{"compound": "tetragonal InAlSb2", "space_group": "P-4m2", "system": "(001) plane strained biaxially by +1.6%", "method": "MS0", "mean atomic volume [Å3/atom]": 32.7}